Computed values

When a 2D sheet of gallium phosphide GaP is calculated with r2SCAN, the ionization potential is 5.55 eV.